{"formula": "Pt2AgB", "sg": "P-3m1", "xc": "DFT (PBEsol)", "Debye temperature from elastic constants [K]": 214.5}
{"formula": "RbAuSeS2", "sg": "C2/c", "xc": "DFT (PBEsol)", "Debye temperature from elastic constants [K]": 133.2}